Computed values

| Crystal | Symmetry | Case | Theory | Remark | Result |
|---|---|---|---|---|---|
| In2Al2PSb3 (010) | Cm | 4.4 Å film | PET-MAD-S 1.6 (machine-learned potential) | - | surface energy γ 0.48 J m-2 |
| Sr6Rh2Ag | P-31m | - | GGA-PBEsol | - | E_f -0.12 eV atom⁻¹ |
| HfNb2VC4 (100) | I4/mmm | 8.9 Å film | optPBE-vdW | - | vacuum work function 3.85 eV |
| RbSbO2 | C2/c | - | r2SCAN meta-GGA | - | E_f -1.63 eV atom⁻¹ |
| Mg2Rh5B4 | Fmmm | N_B, 8.33% N | r2SCAN+SOC | - | DOS within ~0.4 eV of EF 0.191 states/eV per atom |
| K2LiGaAs2 | Cmce | Pb substituting for Ga, 1 in 4 | PBEsol+D3 | doubtful: the moment doesn't fit the electron count, so bands are partly filled on this k-mesh | net spin magnetization integrated over the cell 0.581 Bohr magnetons; largest atomic spin magnetic moment 0.049 Bohr magnetons |
| SrNiGe3 | I4mm | V_Ge× (6-fold site), 25-atom cell, from the pure elements | r2SCAN+SOC | doubtful: it includes the strain energy of another functional's geometry | E_f 1.28 eV |
| Ti2VMo2 | - | slab model of the (0001) surface, about 14 Å thick (on the ordered crystal's own axes), with Hf for the outermost Ti | GGA-PBEsol | - | average nearest-neighbour interatomic distance 2.609 Å; thickness t measured between outermost atomic centres 12.55 Å; shortest interatomic distance between a substituted site and the remainder of the film 2.713 Å |
| EuPd3 | - | slab model of the (111) surface, about 7 Å thick | GGA-PBEsol | - | vacuum work function 3.86 eV |
| Ti4CrPd3 | P4/mmm | (110) surface, 10.3 Å film | GAM | - | net magnetic moment μ 0.26 μ_B/atom |
| Hf4Ti2Al3C3 | C2/c | V_C× (site 1 of 2), 24-atom cell | HSE06 hybrid DFT | - | DOS within ~0.4 eV of EF 0.331 states/eV per atom |
| Cr3Si-type Mo3Si | - | Al_Mo, 1 in 24 | r2SCAN+D3(BJ)-ATM | - | substitutional energy 0.83 eV |
| Zr3W3Al2C4 | P3m1 | V_Al× (next to 6 Al, 3 W and 3 Zr), 48-atom cell, from the pure elements | r2SCAN+rVV10 | - | E_f 3.40 eV |
| K2MgZrSe4 | P2/m | - | PET-MAD-S 1.6 (machine-learned potential) | - | E_f -1.58 eV atom⁻¹ |
| CaAl2O4 | P21/m | Na substituting for Al (site 1 of 2), 1 in 8 | HSE06 hybrid DFT | - | calculated largest energy gap near the Fermi level 4.890 eV; calculated occupied-unoccupied gap 0.179 eV; net spin magnetization integrated over the cell 2 Bohr magnetons; largest atomic spin magnetic moment 0.584 Bohr magnetons |
| HfPdGa | P-62c | - | r2SCAN+rVV10 | - | DOS within ~0.4 eV of EF 0.366 states/eV per atom |